{"formula": "wurtzite ZnO", "sg": "No. 186", "case": "Ga replacing Zn next to Ag replacing Zn, charge +1, spin 1/2, about C1 symmetry, nucleus: Zn with 4 O at 1.96 to 1.99 Å, 3.08 Å from the atom with the most spin", "xc": "r2SCAN on HSE06 geometries", "quadrupole coupling eQVzz/h of ⁶⁷Zn [MHz]": 6.95, "net spin on the atom (in its Voronoi cell) [electrons]": 0.007}
{"formula": "wurtzite AlN", "sg": "No. 186", "case": "Zr replacing Al next to Zn replacing Al, charge -1, spin 1/2, about Cs symmetry, nucleus: Zn with 4 N at 1.99 to 2.06 Å, part of the defect, 2.87 Å from the atom with the most spin", "xc": "PBEsol on HSE06 geometries", "remark": "the sign means little, as η is near 1", "quadrupole coupling eQVzz/h of ⁶⁷Zn [MHz]": -14.2}